First-principles data

gaseous OsBr4 (name: osmium tetrabromide) was studied in ωB97M-V//ωB97X-D3(BJ) (remark: a ground state's spin is unsure), where its singlet–quintet electronic energy gap (E_quintet − E_singlet) equals 0.05 eV and its singlet-to-triplet electronic energy change equals 0.27 eV.

gaseous FeCl(CO)4⁺ (singlet, cation of: tetracarbonylchloroiron) was studied in PBE0-D3(BJ)//ωB97X-D3(BJ) (remark: a ground state's spin is unsure), where its singlet–quintet electronic energy gap (E_quintet − E_singlet) equals 0.18 eV and its singlet-to-triplet electronic energy change equals 0.26 eV.